Calculated properties

Task: estimate the r2SCAN result for orthorhombic O1 Zr3 [Cmmm].
Answer: 300 K resistivity of 8-nm-wide square nanowires calculated with the r²SCAN functional 27.4 μΩ-cm

Q: What does r2SCAN give for orthorhombic C3 Hf1 Ti2 [Immm]?
A: The 300 K resistivity of 8-nm-wide square nanowires calculated with the r²SCAN functional is 38.8 μΩ-cm.